Calculated properties

Cs2PbSnBr6 in P4/mmm by PET-OMAD-S (machine-learned potential) -> V/N 39.3 Å3/atom
L10 CuNi by DFT-PBE -> V/N 11.4 Å3/atom
H3La4N3 in P2/m by PET-OMAD-S (machine-learned potential) -> V/N 16.4 Å3/atom
ScAl2GaO6 in Cm by MACE-MPA-0 (machine-learned potential) -> V/N 10.2 Å3/atom